formula  symmetry  functional  remark  result
Ta₆Mo₅Ni  Immm, No. 71  r2SCAN  -  zz component of the Ni electric-field-gradient tensor in its principal axis system -0.56 ×10²¹ V/m²; EFG asymmetry (Ni) 0.49; modulus of the nickel nuclear quadrupole coupling e²Qq/h 2.21 MHz; highest pure quadrupole resonance frequency of nickel 1.15 MHz
Sc₅SiSe₅  C2/m, No. 12  r2SCAN  -  zz component of the Si electric-field-gradient tensor in its principal axis system 0.87 ×10²¹ V/m²; EFG asymmetry (Si) 0.25
TmCoGa₅  P4/mmm, No. 123  r2SCAN  -  average net Bader charge per Tm atom 1.41 e; average net Bader charge per Co atom -0.57 e; average net Bader charge per Ga atom -0.17 e
Hf3Ru5B2  P4/mbm  r2SCAN  -  ε′(633 nm) 15; imaginary relative permittivity (2nk) at 633 nm 18
RhPtAuIn  F-43m  r2SCAN  -  Rh 4d partial density of states at the Fermi level per eV per Rh atom 0.32; Pt 5d partial density of states at the Fermi level per eV per Pt atom 0.11; Au 5d partial density of states at the Fermi level per eV per Au atom 0.092; In 5s partial density of states at the Fermi level per eV per In atom 0.019; In 5p partial density of states at the Fermi level per eV per In atom 0.13
HfAu4In  C2/m  r2SCAN  -  reflectance (λ = 450 nm) 57 %; reflectance (λ = 550 nm) 59 %; reflectance (λ = 633 nm) 61 %; reflectance (λ = 650 nm) 61 %
C10H11N3O2  P-1  r²SCAN+rVV10 shifted to the HSE06 gap  -  calculated absorption threshold measured from the band-gap energy 0.11 eV; photon energy hν at the 10 per micron onset of direct absorption 2.90 eV; α at 589 nm (direct transitions only) 0.00 per μm; ideal solar cell efficiency for a 0.5 μm thick absorber with direct absorption only 7.9 %
Sc₄AsP₂Se  P2/m, No. 10  r2SCAN  -  zz component of the As electric-field-gradient tensor in its principal axis system 0.35 ×10²¹ V/m²; EFG asymmetry (As) 0.54; modulus of the arsenic nuclear quadrupole coupling e²Qq/h 2.61 MHz; highest pure quadrupole resonance frequency of arsenic 1.37 MHz; zz component of the Se electric-field-gradient tensor in its principal axis system -1.11 ×10²¹ V/m²; EFG asymmetry (Se) 0.76
CsMn₂InCl₆  C2/c, No. 15  r²SCAN+U+rVV10  -  ΔHf -1.58 eV/atom
columbite-(Mn) (MnNb₂O₆)  -  r²SCAN+U  -  conduction-band effective mass along b 6.9 m0; electron effective mass along c 17 m0; electron effective mass along a 31 m0
Y₂Ni₄IrGe₃  P-4m2, No. 115  r2SCAN  -  CIE L* 78; a* value 2; yellowness (b*) 7; C* (CIELAB color) 7
Y2Pd12Si7  P-3  r2SCAN  metallic, and in good metals electrons carry most of the heat  bulk-to-shear modulus ratio 2.65; longitudinal speed of sound 5.42 km/s; S-wave velocity VS 2.72 km/s; average sound velocity 3.05 km/s; Debye temperature (ΘD) 363 K; minimum lattice thermal conductivity κ_min 0.97 W/m-K
Ca₄PdPt  C2/c, No. 15  r2SCAN  -  average net Bader charge per Ca atom 1.22 e; average net Bader charge per Pd atom -2.05 e; average net Bader charge per Pt atom -2.83 e
KTiPSe₅  C2/m, No. 12  r²SCAN+rVV10 shifted to the HSE06 gap  -  refractive index n for 589 nm light polarised at 14° to the c axis 2.84; RI at 589 nm (vibration direction 23° from a) 3.16; index of refraction along b at a wavelength of 589 nm 4.83
W5MoCr4  P4/mmm  r2SCAN  -  5d-projected electron count per W site in the occupied bands 4.8; tungsten 5d band centre (filled states only, Fermi level at zero) -3.08 eV; 4d-projected electron count per Mo site in the occupied bands 5.3; molybdenum 4d band centre (filled states only, Fermi level at zero) -3.05 eV; 3d-projected electron count per Cr site in the occupied bands 5.2; chromium 3d band centre (filled states only, Fermi level at zero) -2.29 eV
Ca₃Fe₂O₇  Cmc2₁, No. 36  r²SCAN+U  -  ΔHf -2.41 eV/atom
Ca8Au2In  C2/m  r2SCAN  -  average Bader volume per Ca atom 19.6 Å3; average Bader volume per Au atom 63.0 Å3; average Bader volume per In atom 73.7 Å3
Mg2WMoN4  P-6m2  HSE06  -  calculated smallest direct gap 2.28 eV; calculated Eg (with SOC) 1.03 eV; calculated Eg^dir (with SOC) 2.19 eV
CsCdRhF6  Imma  r2SCAN  -  ΔHf -2.35 eV/atom
VFe₃Rh₄  Pmma, No. 51  r2SCAN  -  zz component of the V electric-field-gradient tensor in its principal axis system -2.50 ×10²¹ V/m²; EFG asymmetry (V) 0.04; modulus of the vanadium nuclear quadrupole coupling e²Qq/h 3.14 MHz; highest pure quadrupole resonance frequency of vanadium 0.673 MHz
Y₃Cu₄As₄O₂  I4/mmm, No. 139  r2SCAN  -  Im ε_inter at ħω = 0.5 eV 14; Im ε_inter at ħω = 0.75 eV 29; Im ε_inter at ħω = 1 eV 16; Im ε_inter at ħω = 1.25 eV 6.1; Im ε_inter at ħω = 1.5 eV 5.7; Im ε_inter at ħω = 2 eV 23
C₄H₁₀Cl₂NOP  P2₁/c, No. 14  r²SCAN+rVV10  -  valence-band separation Ev1 − Ev2 0.00 eV
CsLiSnCl₆  P312, No. 149  r²SCAN+rVV10  -  average volume per atom 31.2 A^3/atom
Zr2VRh5  Pbam  r2SCAN  -  total magnetic moment per atom 0.06 μ_B/atom
La₅Cu₄P₄O₄Cl₂  I4/mmm, No. 139  r2SCAN  -  unscreened plasma energy of the conduction electrons 2.09 eV; minimum unscreened ħω_p over polarizations 0.03 eV; lowest plasmon excitation energy 0.91 eV; transparency window width above the plasmon energy 0.29 eV; solar-weighted absorptance of an optically thick sample 67 %; luminous transmittance T_lum for a 10 nm thin film 45 %
PdAg₂Au  I4/mmm, No. 139  r2SCAN  -  average Bader volume per Pd atom 16.5 Å3; average Bader volume per Ag atom 15.6 Å3; average Bader volume per Au atom 18.9 Å3
BaFe(SO₄)₂  P-1, No. 2  r²SCAN+U  -  pressure derivative of the band gap 7.2 meV/GPa; calculated change in band gap per unit volumetric strain -0.29 eV; calculated rate of change of the minimum vertical gap with the natural logarithm of volume -0.38 eV; d ln M/d ln V 0.01; B 40.7 GPa
Y₂NiRh₄B₄  Fmmm, No. 69  r2SCAN  -  average volume per atom 13.0 A^3/atom
La₂Ir₄AlSi₃  P-4m2, No. 115  r2SCAN  -  CIE L* 74; a* value 1; yellowness (b*) 2; C* (CIELAB color) 2
TaPd₉Sn₂  P4/mmm, No. 123  r2SCAN  -  unscreened plasma energy of the conduction electrons 2.31 eV; minimum unscreened ħω_p over polarizations 1.58 eV; Q_LSP (−ε′/ε″) at 633 nm 0.09; solar-weighted absorptance of an optically thick sample 38 %; luminous transmittance T_lum for a 10 nm thin film 14 %; width of the energy range where the principal components of Re ε differ in sign 0.00 eV
In8GaBi2  C2/m  r2SCAN  -  width of the energy range where the principal components of Re ε differ in sign 0.00 eV; mean imaginary dielectric constant ε₂ due to interband transitions at wavelengths of 800 to 2500 nm 88
TaRu5Ga4  P4/mmm  r2SCAN  -  calculated band gap 0.00 eV